DFT results

AlMe2Cl adsorbed on bare anatase TiO2(101), coverage 0.86 per nm², intact / r2SCAN+rVV10 (remark: not checked against measurements) / adsorption energy relative to half a free dimethylaluminium chloride molecule, [AlMe2Cl]2 -1.41 eV
amorphous multicomponent oxide with In, Ga and Zn cations in a mole ratio of 4:2:3, Ga atom (bonded to 4 O; 3.74 Å from the defect) at interstitial H (charge -1; as a hydroxyl; nearest metals Zn at 2.6 Å, In at 2.6 Å, In at 2.7 Å, Ga at 2.8 Å and Ga at 3.1 Å) / HSE06 on r2SCAN geometries (remark: such values missed their lab check; a learned potential made the glass; it may ionize in a larger cell; metals trap two of the electrons, and in HSE06 such forms are almost never as stable as charge +1) / ⁷¹Ga quadrupole coupling constant (C_Q) 20.2 MHz
O vacancy near the amorphous Al2O3/amorphous InGaZnO4 interface, 1.4 Å into the amorphous Al2O3 from interface 2, total charge +1, reaction: H in the O vacancy → the vacancy + H on a nearby anion / HISS (remark: one path at one site in one model; may include a change elsewhere in the stack; more than one step, with one saddle converged; not checked against measurements) / energy barrier from the initial state to the transition state 2.52 eV
amorphous InGaZnO4 of low density (5.53 g/cm³), In atom (bonded to 6 O at 2.11 to 2.31 Å), defect-free, quenched sample 3 / LAK on r2SCAN geometries (remark: such values missed their lab check, which had only other elements; a learned potential made the glass) / ¹¹⁵In nuclear quadrupole coupling constant (C_Q) 129 MHz
β-phase Si3N4(0001) with surface group densities of 6.0 nm⁻² (NH2) and 6.0 nm⁻² (NH), reaction N-SiH2(NEt2)* + H → N-SiH2* + HNEt2 (ligand's removal by a hydrogen atom; following N-H* + SiH2(NEt2)2 → N-SiH2(NEt2)* + HNEt2; the grafted Si is bonded to one NH of the surface), 1.50 nm² surface cell / rev-vdW-DF2//r2SCAN+rVV10 (remark: not checked against measurements; includes a rearrangement after desorption; the saddle covers only part of the step) / energetic span δE, max(Ej − Ei) with state j after state i, desorption included 0.23 eV
Al(SiH3)⁻ formation through loss of neutral SiH3 in DEA to gaseous Al(SiH3)2 / PBE0-D3(BJ)//ωB97X-D3(BJ) (remark: not checked against measurements) / thermochemical onset at 0 K 0.99 eV
sapphire (Al2O3), Al-site Ge next to a H interstitial defect, C3-symmetric defect with net charge 0 / RPBE at r2SCAN's lattice / d(H–Ge) at the defect 1.501 Å
β-Ga2O3 (space group C2/m), Ga-site Ti next to a vacant Ga site, charge 0, spin 1, on the Ga site with 4 O at a mean 1.84 Å and the Ga site with 4 O at a mean 1.84 Å, about C2h symmetry, nucleus: O with 2 Ga at 1.98 Å, with the most spin, mean of 2 alike / HSE06 / l = 1 component of the spin population in the atom's PAW sphere 0.736 electrons
organosilicate glass (SiCOH) with two methyl groups to three Si (modelled as Si27C18O45H54), reaction Si-O + NH3 → Si-NH2 + H-O of one molecule with one Si-O bond, at one 1.63 Å bond picked for a low transition state, with the attacked Si bonded to 4 O, and the leaving O to 2 Si at an angle of 126° to the bond / transition-state theory on r2SCAN+rVV10 (remark: not checked against measurements; the glass is a bond-switching model; no tunnelling or back reaction) / lg A at 900 °C (prefactor A in s⁻¹, incl. ZPVE contribution) 10.5
the gas-phase ion-pair formation e⁻ + NEtMe2 → (CH3)2NCHCH3⁺ + H⁻ + e⁻, parent molecule: ethyldimethylamine / r2SCAN-D4//ωB97X-D3(BJ) (remark: not checked against measurements) / thermochemical onset at 0 K 8.19 eV
GaMg2Li (space group Fm-3m), r2SCAN-optimized geometry / LAK + Boltzmann transport with a constant mean free path (remark: the same calculation in r2SCAN missed its lab check) / ordinary low-field Hall coefficient RH at 295 K (negative for electrons) -0.325 ×10⁻¹⁰ m³/C
BBB(ads) → B2(ads) + B(ads) on Si-terminated TaSi2(10-12) / harmonic transition-state theory on r2SCAN+rVV10//rev-vdW-DF2 (remark: the same calculation in rev-vdW-DF2 missed its lab check on barriers; the surface itself rearranges; the saddle has no imaginary mode on a rigid slab) / lg(k_fwd/s⁻¹) at 200 °C 7.8 / lg(k_fwd/s⁻¹) at 300 °C 8.7 / lg(k_fwd/s⁻¹) at 400 °C 9.3
the gas-phase silylation Si(OCH3)4 + Si2H6 → CH3OSi(OCH3)(SiH3)OCH3 + SiH3OCH3 / PW6B95-D3(BJ)//ωB97X-D3(BJ) (remark: not checked against measurements) / ΔH_rxn at 298 K 45.6 kJ/mol
Ge dangling bond back-bonded to three O atoms near the GeO2/Ge(001) interface, 3.7 Å into the amorphous GeO2 from interface 2, total charge 0, reaction: Ge-H + H2O → Ge-OH + H2 / RPBE (remark: one path at one site in one model; not checked against measurements) / energy barrier from the initial state to the transition state 2.60 eV
NbLiO3 (space group R3c), LiNbO3-type, uniaxial strain perpendicular to (10-10), lateral lattice parameters fixed / r²SCAN / minimum eigenvalue of the acoustic tensor at 7.5% tensile strain 16.4 GPa
La2TeI2 (space group R-3m), r2SCAN-optimized geometry / PBEsol + Boltzmann transport with a constant mean free path (remark: not checked against measurements; without dispersion, so weakly bound layers or chains may lie too far apart) / relative resistivity change in a transverse magnetic field (orbital effect, averaged over three axes, B times mean free path of 100 T nm) 2.5 % / relative resistivity change in a transverse magnetic field (orbital effect, averaged over three axes, B times mean free path of 1000 T nm) 88 % / longitudinal Lorentz-force magnetoresistance Δρ/ρ0 (three-axis mean, B × mean free path = 100 T nm) 3.8 % / longitudinal Lorentz-force magnetoresistance Δρ/ρ0 (three-axis mean, B × mean free path = 1000 T nm) 94 %
elementary step RuF* → Ru* + F* on Ru(0001) in the presence of 5.9 preadsorbed N* per nm², surface cell area 1.02 nm² / r2SCAN+rVV10//rev-vdW-DF2 (remark: the same calculation in rev-vdW-DF2 missed its lab check on clean surfaces' barriers; the layer rearranges into a higher form than its reference, and a lower one may exist) / transition-state energy relative to the adsorbed reactant 1.04 eV / ETS − E(separately adsorbed products) 0.30 eV / ΔEa,app (covered − clean), with gas-phase reference states 0.63 eV
gaseous Ir(Me-amd), name: (N,N'-dimethylacetamidinato)iridium / B2GP-PLYP-D3(BJ)//ωB97X-D3(BJ) (remark: not checked against measurements) / vertical IP 6.18 eV / AIE 6.06 eV
wurtzite GaN (space group P63mc), Ge on N's site, charge +2, spin 3/2, about C3v symmetry, nucleus: Ga with 4 N at 1.95 to 1.96 Å, 3.31 Å from the atom with the most spin / HSE06 (remark: the isotropic part lacks core polarization) / ⁶⁹Ga isotropic hyperfine coupling -7.48 MHz / ⁶⁹Ga anisotropic hyperfine parameter b (A∥ = a + 2b) 0.02 MHz
gaseous MoCl4(NH2)⁻, triplet, anion of: amidotetrachloromolybdenum / ωB97X-D3(BJ) / ZPE correction 0.851 eV / smallest harmonic wavenumber 80 cm-1 / highest vibrational frequency in the harmonic approximation 3692 cm-1
gas-phase abstraction Ir(MeCp)(chd) + O → Ir(cyclo[C(CH2)CHCHCHCH])(chd) + OH, chd: 1,3-cyclohexadiene / ωB97M-V//ωB97X-D3(BJ) (remark: this method missed its lab check on transition metals' reaction enthalpies) / ΔH_rxn at 298 K -40.5 kJ/mol / reaction Gibbs energy ΔrG at 100 °C and 1 bar -49.5 kJ/mol / reaction Gibbs energy ΔrG at 200 °C and 1 bar -52.2 kJ/mol / reaction Gibbs energy ΔrG at 300 °C and 1 bar -55.0 kJ/mol / reaction Gibbs energy ΔrG at 400 °C and 1 bar -57.8 kJ/mol
an isolated pair of neutral Si and Cs atoms, lowest electronic state found, classical scattering by the repulsive part of the potential, by centre-of-mass energy / scalar-relativistic r2SCAN (remark: not checked against measurements) / transport cross section at 100 eV 4.70 Å² / transport cross section at 300 eV 2.64 Å² / transport cross section at 1000 eV 1.29 Å² / transport cross section at 3000 eV 0.609 Å²
bare Cu(111) slab, reaction [C4H10N]* + Hf(NMe2)4 → NMe2* + [C4H10N]Hf(NMe2)3 (Hf(NMe2)4 = tetrakis(dimethylamido)hafnium) at a full inhibitor layer of butylamine (bound by BuNH2 → C4H10N* + ½ H2; 6.1 per nm²), less one molecule per cell,, in-plane cell area 1.48 nm², pressure of the gas 10 Pa / transition-state theory on r2SCAN+rVV10 (remark: not checked against measurements; a higher saddle may lie on the way; an inhibitor lifts off the surface, over an unknown barrier; from a constrained structure, not a true saddle; includes a rearrangement of the surface; the top may be a constrained point on the way into the layer; with estimated vibrations) / base-10 logarithm of the per-site net rate in s⁻¹ at 150 °C, assuming no competing reactions -21.7 / base-10 logarithm of the per-site net rate in s⁻¹ at 250 °C, assuming no competing reactions -18.6 / base-10 logarithm of the per-site net rate in s⁻¹ at 350 °C, assuming no competing reactions -16.4
AlCu (space group C2/m), vacant Al site, Al(4i) site with dNN = 2.50 Å (to Cu), cell angle β = 125° / PBEsol + defect scattering theory (remark: not checked against measurements) / average residual resistivity per at.% over crystal directions, dilute limit 8.51 μΩ cm per at.%